wurtzite InP (P63mc) by DFT-r2SCAN => wavenumber of the lowest-lying optical phonon at the Brillouin zone centre (negative if imaginary) 54.17 cm-1
Bi4O3Te3 (R3m) by MACE-MPA-0+D3(BJ) (machine-learned potential) => wavenumber of the lowest-lying optical phonon at the Brillouin zone centre (negative if imaginary) -118.2 cm-1